Computed values

With RPBE//r²SCAN+rVV10, we obtain for the ligand transfer O* + SOCl2 → O-SOCl* + Cl*, which hands Cl to a top Mg atom (originally bonded to 5 O) on adsorbate-free MgO(100) (periodic surface cell, 1.41 nm² in area) (remark: not checked against measurements) an adsorption energy before reaction (negative if bound) of -0.71 eV and a reaction energy (from the separated reactants to the product, at the best site found) of -0.36 eV.

Calculations on the gas-phase reaction Ni(acac)2 → Ni(acac)(CH3) + CH3C(O)CHCO (acac: acetylacetonate) with CCSD(T)//PBE0-D3(BJ) (remark: the same calculation in ωB97M-V missed its lab check on main-group barriers; the saddle lies below the separated products; a ground state's spin is unsure; a bond opens before this saddle, over an unknown barrier; the products need a change of spin) yield an activation enthalpy at 298 K (one step) of 183.1 kJ/mol.

With RPBE ΔSCF on r²SCAN+rVV10 geometries, we obtain for a C atom (bonded to H, C and N, and to Ru of the surface; one of 2 alike) of intact adsorbed 1,3-dimethylimidazol-2-ylidene on bare (0001)-oriented ruthenium surface (adsorbed at an areal density of 0.99/nm²) (remark: its lab check passed, but had no case like this) a core-level C 1s binding energy (from the Fermi level, calibrated to one measured line) of 285.26 eV.

Calculations on solid Zn(C5H14N2)Cl2 (C5H14N2 has SMILES CN(C)CCCN) (molecular crystal, space group P21/c, 8 formula units per primitive cell) with r²SCAN+rVV10//rev-vdW-DF2 (remark: the same calculation in rev-vdW-DF2 missed its lab check on differences between like compounds) yield a static sublimation energy (no vibrations) of 154.3 kJ/mol and a sublimation enthalpy at 298 K (estimated as the static energy minus 2RT) of 149.4 kJ/mol.

With HSE06 on r²SCAN geometries, we obtain for an O atom (bonded to 3 Ga; 3.55 Å from the defect) at interstitial H (charge -1; as a hydroxyl; nearest metals Ga at 2.4 Å, In at 2.4 Å, Ga at 2.6 Å, Ga at 2.7 Å and Ga at 3.3 Å) in amorphous mixed oxide of indium, gallium and zinc in the atomic proportions 1:4:1 (remark: such values missed their lab check; a learned potential made the glass; metals trap two of the electrons, and in HSE06 such forms are almost never as stable as charge +1; includes a lasting rearrangement of the glass) a quadrupole coupling C_Q of ¹⁷O of 4.31 MHz.

Calculations on a neutral aluminum monovacancy in AuAl2 (purple plague) (No. 225) (μ_Al taken from the elemental phase) with r²SCAN+rVV10 on rescaled r²SCAN geometries (remark: not checked against measurements) yield a defect formation energy of 2.01 eV.

Calculations on the etch step CCl4(g) → CCl3 (near the surface, with no covalent bond to it) + Cl (on 1 Hf), where the CCl3 is held as a cation (CCl4 breaking its C-Cl bond) on adsorbate-free m-HfO2(-111) (periodic surface cell, 1.31 nm² in area) with transition-state theory on r²SCAN+rVV10 (remark: not checked against measurements; the saddle may be that of another motion) yield a log10 of the rate of crossing the barrier in s⁻¹ (from the gas at 1 Torr, per free site, 250 °C) of -0.6, a log10 of the rate of crossing the barrier in s⁻¹ (from the gas at 1 Torr, per free site, 600 °C) of 0.5, a log10 of the rate constant of crossing the barrier in s⁻¹ (from the adsorbed state, 25 °C) of -4.2, a log10 of the rate constant of crossing the barrier in s⁻¹ (from the adsorbed state, 250 °C) of 3.1 and a log10 of the rate constant of crossing the barrier in s⁻¹ (from the adsorbed state, 600 °C) of 7.0.

Calculations on an O atom (bonded to 1 In and 2 Ga; to 1 In and 3 Ga without the defect; 2.21 Å from the defect) at an O vacancy holding one H (charge +1; as H on metal; the missing O was bonded to 2 In and 1 Ga; nearest metals In at 2.0 Å, In at 2.4 Å, Ga at 2.4 Å, Ga at 3.2 Å and Zn at 3.5 Å) in amorphous mixed oxide of indium, gallium and zinc in the atomic proportions 3:1:2 with r²SCAN (remark: such values missed their lab check; a learned potential made the glass) yield a quadrupole coupling C_Q of ¹⁷O of 3.43 MHz and a field-gradient asymmetry η of 0.83.

Calculations on CHF2O → HCOF + F (gas phase) (parent molecule: difluoromethoxy radical) with ωB97M-V//ωB97X-D3(BJ) (remark: not checked against measurements) yield a bond dissociation energy at 0 K of 1.15 eV.

With HSE06, we obtain for interstitial H near the interface of amorphous HfO2 on amorphous SiO2 (2.3 Å into the amorphous SiO2 from interface 2, bonded to 1 O at charge +1, bonded to 1 Si at charge -1) (remark: one site in one model) a net spin moment (charge state -1) of 0.00 μB, a length of the H atom's shortest bond, to Si (charge state -1) of 1.455 Å and an intrinsic atomic orbital (IAO) charge of the H atom (charge state -1) of -0.18 e.

Calculations on an O atom (bonded to 1 In, 1 Ga and 1 Zn; 2.55 Å from the defect) at an O vacancy (charge 0; the missing O was bonded to 1 In, 2 Ga and 1 Zn; nearest metals Ga at 1.5 Å, In at 1.9 Å, Zn at 2.0 Å, Ga at 2.4 Å and In at 3.2 Å) in amorphous In-Ga-Zn oxide (In:Ga:Zn = 2:1:3) with HSE06 on r²SCAN geometries (remark: such values missed their lab check; a learned potential made the glass; the sign means little, as η is near 1) yield a quadrupole coupling C_Q of ¹⁷O of 4.55 MHz.

With r²SCAN+rVV10, we obtain for an m-Hf0.5Zr0.5O2 (111) slab in vacuum (P21/c, 3 cation layers) (interleaved Hf and Zr planes, each face modified by 4 replacement(s) of one O with 2 F per 49 Å² cell) (remark: not checked against measurements) a spacing between cation layers 1 and 2 (counted from the surface, mean of both faces) of 2.906 Å.